First-principles data

## Y7Co2Te2 (Imm2)
MACE-MPA-0 (machine-learned potential) results
atomic volume: 26.4 Å3/atom

## BaPt2GeBi (100) surface (P21/m), 9.5-Å-thick slab
HISS results
work function: 3.54 eV

## Rb2AuBr4 (P4/mmm)
DFT (PBEsol) results
atomic volume: 36.5 Å3/atom

## TiTa2Ge6, (001) slab, ~14 Å thick ({0001} of the parent hexagonal lattice)
BEEF-vdW results
work function: 4.44 eV

## AlBNP (11-20) surface (P3m1), 6.3-Å-thick slab
DFT (PBEsol) results
EA: 3.49 eV

## Mg3TiCoRh3 (I212121)
r2SCAN meta-GGA results
mean bond length at the Co site for 14-fold coordination: 2.812 angstrom

## SnGe6Si9 (Pm), P substituting for Si (site 1 of 9), 1 in 18
MS-B86bl results
remark: doubtful: it includes the strain energy of another functional's geometry
substitution energy E_sub: 0.45 eV

## Y3AlN (110) surface (Cmcm), 13.6-Å-thick slab
vdW-DF3-opt2 results
density of states N(E) averaged over approximately E_F ± 0.4 eV: 0.825 states/eV per atom